DFT results

r2SCAN meta-GGA gives orthorhombic PrGaC [Cmcm] (remark: 4f levels left out) a computed energy gap of 0.00 eV.
PBE0, of the electrons alone, at long wavelengths predicts that ZrO2 [P42/nmc] has an optical anisotropy Δn of 0.107 and a refractive index (RI) of 2.171. Experiment gives ZrO2 (baddeleyite, P21/c) a size of the birefringence of 0.07 (greatest minus least index). Experiment gives ZrO2 (tetragonal, P42/nmc) a refractive index of 2.05 (film, visible region, approximate).